3C-SiC (space group F-43m, No. 216), B at the C position complexed with N at the C position, 3C polytype, charge +1, spin 1/2, about Cs symmetry, nucleus: C with 4 Si at 1.87 to 1.89 Å, 3.1 Å from the atom with the most spin, mean of 2 alike by PBEsol on HSE06 geometries => isotropic HFCC for ¹³C 1.56 MHz, anisotropic ¹³C HFC A_aniso (A∥ = A_iso + 2A_aniso) 2.54 MHz, atomic spin population (Voronoi partitioning) 0.023 electrons
C (space group Fd-3m), B on C's site next to Mg on C's site, charge 0, spin 1/2, about Cs symmetry, nucleus: C with 4 C at 1.48 to 1.55 Å, 1.48 Å from the atom with the most spin by DFT-HSE06 => isotropic HFCC for ¹³C -17.3 MHz, anisotropic ¹³C HFC A_aniso (A∥ = A_iso + 2A_aniso) 1.43 MHz, atomic spin population (Voronoi partitioning) -0.001 electrons, net s-electron spin within the atom's projector augmented-wave sphere -0.003 electrons, net p-electron spin within the atom's projector augmented-wave sphere -0.007 electrons